Simulation summary

compound	symmetry	theory	result	experiment
CaAgBi	P6₃mc, #186	DFT-r2SCAN	calculated density 7.42 g/cc; energy above the convex hull of competing phases -26 meV/atom; atomisation energy per atom 3.06 eV atom⁻¹	-
Cu8Ga7SbO16	C2/m	DFT-PBEsol	calculated density 6.23 g/cc; energy above the convex hull of competing phases 74 meV/atom	-
Cu₃SbSe₃	Pnma, #62	DFT-r2SCAN	calculated density 6.28 g/cc; energy above the convex hull of competing phases 31 meV/atom; atomisation energy per atom 3.30 eV atom⁻¹	-
SrAuIn	Pnma, #62	r2SCAN+rVV10	calculated density 8.58 g/cc; energy above the convex hull of competing phases -35 meV/atom; atomisation energy per atom 3.54 eV atom⁻¹; DOS(EF) 0.37 per eV per atom	-
TmAgMo2O8	P2/c	DFT-r2SCAN	calculated density 6.65 g/cc; energy above the convex hull of competing phases 8 meV/atom	-
B2 FeCo	Pm-3m	DFT-r2SCAN	calculated density 8.34 g/cc; energy above the convex hull of competing phases -21 meV/atom; atomisation energy per atom 4.91 eV atom⁻¹; DOS(EF) 0.32 per eV per atom	density 8.23 g/cm³ (wairauite, calculated from X-ray cell)
GdGaF₆	R3̄, #148	DFT-r2SCAN	calculated density 4.67 g/cc; energy above the convex hull of competing phases 56 meV/atom; atomisation energy per atom 5.12 eV atom⁻¹	-
Mn₃Cr(PO₄)₄	Pm, #6	r2SCAN+U	calculated density 3.67 g/cc; energy above the convex hull of competing phases 23 meV/atom	-
beta-GaSe	-	r2SCAN+rVV10	calculated density 5.02 g/cc; energy above the convex hull of competing phases -90 meV/atom; atomisation energy per atom 3.54 eV atom⁻¹	density 5.03 g/cm³ (hexagonal)
Mg₅Au₂Cd₄	Pbam, #55	DFT-r2SCAN	calculated density 7.27 g/cc; energy above the convex hull of competing phases 5 meV/atom; atomisation energy per atom 2.08 eV atom⁻¹; DOS(EF) 0.29 per eV per atom	-
PtTl₂	I4/mcm, #140	r2SCAN+rVV10	calculated density 15.16 g/cc; energy above the convex hull of competing phases 13 meV/atom; atomisation energy per atom 3.72 eV atom⁻¹; DOS(EF) 0.36 per eV per atom	-
ordered CuInSe₀.₅S₁.₅	C2, #5	DFT-r2SCAN	calculated density 5.03 g/cc; energy above the convex hull of competing phases 3 meV/atom; atomisation energy per atom 3.61 eV atom⁻¹	-
CaLaCoNbO₆	Pc, #7	DFT-r2SCAN	calculated density 5.75 g/cc; energy above the convex hull of competing phases 12 meV/atom; atomisation energy per atom 6.36 eV atom⁻¹	-
Mg₂ZnN₂	I4/mmm, #139	DFT-r2SCAN	calculated density 3.97 g/cc; energy above the convex hull of competing phases 62 meV/atom; atomisation energy per atom 3.50 eV atom⁻¹	-
K₂Sn(SO₄)₂	R3̄m, #166	DFT-r2SCAN	calculated density 3.61 g/cc; energy above the convex hull of competing phases 38 meV/atom; atomisation energy per atom 4.36 eV atom⁻¹	-
vacancy-ordered double perovskite Cs₂TiCl₆	-	r2SCAN+rVV10	calculated density 3.34 g/cc; energy above the convex hull of competing phases -73 meV/atom; atomisation energy per atom 3.83 eV atom⁻¹	density 3.28 g/cm³ (298 K)